First-principles data

transition-state theory on r²SCAN+rVV10 predicts that Mo(CO)6 adsorbed on a full inhibitor layer of acetic acid (bound by AcOH + OH* → C2H3O2* + H2O; 3.4 per nm²), less one molecule per cell, on a-SiO$_{2}$ with a surface OH coverage of 4.1 per nm² (in-plane cell area 1.45 nm², pressure of the gas 10 Pa) (remark: not checked against measurements; one patch of a glass that a learned potential made; the slab has a lower form; with estimated vibrations) has a log10 of the equilibrium fractional coverage by the intact molecule, ignoring reactions (250 °C) of -7.1.
r²SCAN+rVV10 gives the etch step *CoCl + *Cl → CoCl2(g) (the Co is an adatom, and takes Cl from the terrace) on (0001) surface of cobalt carrying 1.2 Cl per nm² on the terrace (surface unit cell of 0.84 nm²) a Bader charge of the reacting Cl atom at the transition state of -0.59 e.
CCSD(T)//ωB97X-D3(BJ) predicts that the gas-phase oxidative addition PtCl2(CO) + CH3CH2I → Pt(C2H5)Cl2I(CO) (remark: the same calculation in ωB97M-V missed its lab check on activation energies; backside and radical paths weren't searched; its basis overbinds saddles with such heavy atoms, so the barrier is probably too low) has an activation enthalpy at 298 K (from separated reactants, singlet path) of -5.2 kJ/mol.
r²SCAN+rVV10 gives single-layer In$_{2}$Se$_{3}$ (α-In$_{2}$Se$_{3}$ prototype) (at -2% biaxial strain, uniform polarization reversal at fixed lattice, starting with the fourfold metal below and sixfold above, s is the path length over all atoms) (remark: not checked against measurements) an electrostatic potential step at s = 5.48 Å (vacuum above minus below) of 1.39 V.
rev-vdW-DF2//r²SCAN+rVV10 gives the etch step (*Si)SiF3 + *Si-F → *Si-*Si + SiF4(g) (SiF4 leaving, with a neighbour's F; once the site has reacted with 2 F2) on Si(110), with one F on each top Si atom (1.25 nm² cell) (remark: not checked against measurements; may include the relief of strain in an etched pit) a reaction energy (to the adsorbed products, before desorption) of -1.25 eV.
HSE06 on r²SCAN geometries gives a Zn atom (neighbours O at 1.88, 1.96 and 2.02 Å; H at 1.66 Å; nearest metal Zn at 2.84 Å; 1.66 Å from the defect) at an O vacancy holding one H (charge -1; as H on metal; the missing O was bonded to 1 Ga and 3 Zn; nearest metals Zn at 1.4 Å, Zn at 1.9 Å, Zn at 2.0 Å, Ga at 2.3 Å and Zn at 3.3 Å) in amorphous Ga-Zn oxide (Ga:Zn = 1:5) (remark: such values missed their lab check; a learned potential made the glass; it may ionize in a larger cell; metals trap two of the electrons, and in HSE06 such forms are almost never as stable as charge +1) a quadrupole coupling C_Q of ⁶⁷Zn of 14.9 MHz and a field-gradient asymmetry η of 0.64.
optB86b-vdW on r²SCAN geometries gives solute Al atoms in MoP (molybdenum phosphide) (space group No. 187) (chemical-potential range limited by precipitation of the pure elements or by vacancies forming spontaneously, without other compounds as competing phases) (remark: the same calculation in r2SCAN missed its lab check; this route is in doubt) an equilibrium activation energy of diffusion by Mo vacancies, from its most stable site (Mo-rich) of 7.83 eV and an equilibrium activation energy of diffusion by Mo vacancies, from its most stable site (P-rich) of 4.50 eV.
r²SCAN+rVV10 predicts that a 5-layer stack of WSe2 in AbA BcB CbC BcB CbC stacking (sites lettered from the bottom, anions in capitals) (remark: not checked against measurements) has a theoretical band gap of 1.22 eV.
r²SCAN+rVV10 gives an unsupported 8-cation-layer HfO$_{2}$ ($\bar{1}$01) slab cleaved from the monoclinic P21/c phase (F substituted for O at 2 F per O, 2 O replaced per 35 Å² on each face) (remark: not checked against measurements) a change from the bulk in the spacing between cation layers 1 and 2 (counted from the surface, mean of both faces) of 0.3 %, a change from the bulk in the spacing between cation layers 2 and 3 (counted from the surface, mean of both faces) of 0.9 %, a change from the bulk in the spacing between cation layers 3 and 4 (counted from the surface, mean of both faces) of 0.1 % and a change from the bulk in the spacing between cation layers 4 and 5 (counted from the surface, mean of both faces) of 0.5 %.
r²SCAN+rVV10 gives a short-circuited NbN(111)/Hf$_{0.5}$Zr$_{0.5}$O$_{2}$(001)/NbN(111) capacitor with a polar Pca2_1 film and Nb-terminated electrodes (NaCl-type NbN strained onto a cation-ordered film of 8 cation planes, sharp-interface monodomain model, polarization relative to the cubic CaF₂-type structure) (remark: not checked against measurements) a lower principal strain of the electrode to fit the film (positive if tensile) of -3.0 % and a higher principal strain of the electrode to fit the film (positive if tensile) of -2.7 %.
B2GP-PLYP-D3(BJ)//ωB97X-D3(BJ) predicts that gaseous Ru(CO)(PH3)⁺ (doublet, cation of: carbonyl(phosphine)ruthenium) has an electronic energy of the quartet relative to the doublet of 0.39 eV.
r²SCAN-D4//ωB97X-D3(BJ) predicts that the gas-phase ion-pair formation e⁻ + ZrF4(SMe2) → ZrF3(SMe2)⁺ + F⁻ + e⁻ (remark: not checked against measurements) has a thermochemical threshold energy at 0 K of 9.23 eV.
r²SCAN+rVV10 gives Ti on S's site in free-standing monolayer 1T-SnS2 (remark: the same atoms are lower as another defect; such values missed their lab check) a transition level above valence band (+1/0) of 1.23 eV, a transition level below conduction band (+1/0) of 0.72 eV, a transition level relative to the vacuum level (+1/0) of -5.88 eV, a transition level above valence band (0/-1) of 1.83 eV, a transition level below conduction band (0/-1) of 0.12 eV and a transition level relative to the vacuum level (0/-1) of -5.28 eV.
rev-vdW-DF2 predicts that Al(CH3CH(CH2)CH3)2Cp adsorbed on Al-terminated θ-CuAl2(001) has a zero-point energy change on adsorption of -0.08 eV, a net Bader charge on the adsorbate of -1.39 e, a work function change on adsorption (one adsorbate per 1.83 nm²) of -0.06 eV and a highest harmonic wavenumber of the adsorbate of 3086 cm-1.
r2SCAN predicts that an In atom (bonded to 6 O; 3.04 Å from the defect) at interstitial H (charge -1; as H on metal; nearest metals Zn at 1.6 Å, Ga at 2.2 Å, Zn at 2.7 Å, Ga at 2.9 Å and In at 3.0 Å) in amorphous phase of In-Ga-Zn-O with 1:3:2 cation stoichiometry (remark: such values missed their lab check, which had only other elements; a learned potential made the glass; usually not the lowest form at this charge) has a quadrupole coupling C_Q of ¹¹⁵In of 187 MHz and a field-gradient asymmetry η of 0.41.
a collision-limit estimate on ωB97M(2)//PBE0-D3(BJ) predicts that the gas-phase reaction Ge(dmae)2 → Ge(dmae) + dmae (dmae: 2-dimethylaminoethoxo) (remark: not checked against measurements) has a log10 of an upper bound on the high-pressure rate constant in s⁻¹ (200 °C) of -23.6, a log10 of an upper bound on the high-pressure rate constant in s⁻¹ (300 °C) of -15.8 and a log10 of an upper bound on the high-pressure rate constant in s⁻¹ (400 °C) of -10.2.
PBEsol gives Hf$_{0.5}$Zr$_{0.5}$O$_{2}$ in the tetragonal P42/nmc phase with 6.25% silicon substitution on the cation sublattice (polar-phase (001) in-plane lattice, ε$_{∥}$ = +2%, this phase in its lowest-energy epitaxial orientation, single quasirandom Hf$_{15}$Zr$_{15}$Si$_{2}$O$_{64}$ supercell) (remark: the same calculation in r2SCAN+rVV10 missed its lab check; the tetragonal cell is distorted, and is tetragonal only on average) an energy relative to the monoclinic film of 46.9 meV per formula unit.
RPBE//rev-vdW-DF2 predicts that the reaction RuF4* → RuF3* + F* on Al-terminated RuAl(100) precovered with 5.6 CH3 per nm² (1.07 nm² cell) (remark: this method puts whole depositions too far uphill; the layer rearranges into a higher form than its reference, and a lower one may exist) has a reaction energy (each species adsorbed separately) of -1.45 eV.
r2SCAN predicts that Ni on the Si site in zinc-blende GeSi (ordered model, charge q = 0) (remark: rough, as its electronic state depends on the k-points) has an on-site force constant of Ni (softest direction) of 8.8 eV/Å², an on-site force constant of Ni (intermediate direction) of 8.9 eV/Å² and an on-site force constant of Ni (stiffest direction) of 14.5 eV/Å².
r2SCAN gives Sb substituting for Cu at an extrinsic stacking fault (ESF) on (111) in Cu (space group No. 225) (remark: not checked against measurements) a segregation energy (on the site nearest the fault plane, negative if bound) of -0.137 eV.
ωB97M-V/C-PCM//B3LYP-D4 with no outer waters gives the reaction [Ni(H$_{2}$O)$_{6}$]²⁺ + CH$_{3}$S⁻ ⇌ [Ni(CH$_{3}$S)(H$_{2}$O)$_{5}$]⁺ + H$_{2}$O in aqueous solution (ligand, in any protonation state: methanethiolate) (remark: the same calculation in ωB97M-V/SMD missed its lab check) a log10 of the binding constant at 25 °C of 12.4.
r2SCAN predicts that an O atom (bonded to 2 In and 2 Zn at 1.96 to 2.15 Å) in low-density amorphous structure of InGaZnO$_{4}$ at 5.53 grams per cubic centimetre (quenched sample no. 6, free of defects) (remark: such values missed their lab check; a learned potential made the glass; the sign means little, as η is near 1) has a quadrupole coupling C_Q of ¹⁷O of -2.58 MHz and a field-gradient asymmetry η of 0.99.
HSE06 gives interstitial H near the interface of Al2O3 on GaN(0001) (3.7 Å into the amorphous Al2O3 from interface 1, the Ga face, (0001), of GaN against Al2O3, bonded to 1 O at charge +1, bonded to 1 Al at charge -1) (remark: one site in one model; a metastable level; this method missed its lab check) a transition level above valence band of GaN (0/-1) of 1.02 eV, a transition level below conduction band of GaN (0/-1) of 2.19 eV, a transition level above valence band of amorphous Al2O3 (0/-1) of 1.83 eV and a transition level below conduction band of amorphous Al2O3 (0/-1) of 3.61 eV.
B2GP-PLYP-D3(BJ)//ωB97X-D3(BJ) predicts that gaseous SiCl2(thf) (name: dichloro(tetrahydrofuran)silicon) (remark: not checked against measurements) has a vertical ionization energy of 8.27 eV, an adiabatic ionization energy of 7.28 eV, an adiabatic electron affinity (the anion is in loosely held pieces) of 0.65 eV and an anion vertical detachment energy (the anion is in loosely held pieces) of 1.65 eV.
ωB97M-V//ωB97X-D3(BJ) gives the gas-phase reaction SiHFClBr⁻ → SiHFCl⁻ + Br (remark: not checked against measurements) a dissociation energy at 0 K of 2.40 eV.
r²SCAN+rVV10 predicts that w-Al$_{0.75}$Sc$_{0.25}$N:(Mg,O) with Mg substituting 2.08% of cations and O substituting 2.08% of anions (zero external stress, random alloy modelled by one Al$_{35}$Sc$_{12}$MgN$_{47}$O SQS) has an effective coordination number of N of 3.8, a mean bond length of N of 1.931 Å, an effective coordination number of O of 3.6 and a mean bond length of O of 1.966 Å.
optB88-vdW//rev-vdW-DF2 gives CH$_{3}$OH* ⟶ CH$_{3}$O* + H* at the Si-terminated (011) facet of PtSi (lattice constants b < a < c) (remark: not checked against measurements) a reaction energy (each species adsorbed separately) of -1.53 eV.
rev-vdW-DF2 with HSE06 band edges gives Co on the Si site in 3C-SiC (chemical potentials referenced to the elemental phases) (remark: not checked against measurements) a formation energy with Fermi level in mid gap of 3.50 eV and a most stable charge with Fermi level in mid gap of 1 e.
rev-vdW-DF2 predicts that the clean Pd(111) surface with adsorbed CH3CO2H (molecularly adsorbed at 0.95 per nm²) has a shortest bond from adsorbate O to surface Pd of 2.20 Å.
rev-vdW-DF2 predicts that Mo((CH3)3CNH2)((CH3)3CN)(NH) adsorbed on Mo/N-terminated β-Mo2N(001) has a net Bader charge on the adsorbate of -0.49 e, a work function change on adsorption (one adsorbate per 1.62 nm²) of -1.08 eV and a highest harmonic wavenumber of the adsorbate of 3355 cm-1.
RPBE//rev-vdW-DF2 predicts that the dissociation of SiH$_{3}$N(C(CH$_{3}$)(NCH$_{3}$))(CH$_{3}$)* into Me-amd* and SiH$_{3}$* on Ir(111) (Me-amd: N,N'-dimethylacetamidinate) (remark: it probably has a faster way to split; only an estimate, as no saddle converged; a reactant or product has no intact minimum) has an energy of the transition state relative to the gas-phase reactant of 0.20 eV.
PBE0-D3(BJ)/SMD//B3LYP-D4 gives aqueous-phase Si–H hydrolysis by H2O in the SiH(SiH$_{3}$)$_{2}$-H cluster model of Si (1 further explicit water, in pure water, direct path with no adduct) (remark: this method missed its lab check) a Gibbs energy barrier at 25 °C (largest rise from the reactants or any minimum reached first) of 152.5 kJ/mol and a log10 of the Eyring rate per bond in s⁻¹ (25 °C, in pure water) of -13.9.